{"formula": "L21 CeAu2In", "xc": "optPBE-vdW", "formation energy [eV/atom]": -0.7}
{"formula": "rhombohedral Ta4B3P", "sg": "R-3m", "xc": "optPBE-vdW", "formation energy [eV/atom]": -0.6}
{"formula": "CuGa2SbSe2", "sg": "I-4m2", "xc": "PBEsol", "formation energy [eV/atom]": -0.3}
{"formula": "monoclinic AgBi2S3F", "sg": "P2_1/m", "xc": "PBEsol+D3", "formation energy [eV/atom]": -0.9}
{"formula": "tetragonal V5CrRu4", "sg": "P4/mmm", "xc": "optB88-vdW", "formation energy [eV/atom]": -0.3}
{"formula": "rhombohedral Sb2B2N3P", "sg": "R3m", "xc": "rev-vdW-DF2", "formation energy [eV/atom]": 0.0}
{"formula": "trigonal Ba3La6Fe2Co", "sg": "P-31m", "xc": "HSE06", "formation energy [eV/atom]": 0.4}
{"formula": "cubic Sc2RhCu", "sg": "Fm-3m", "xc": "r2SCAN", "formation energy [eV/atom]": -0.7}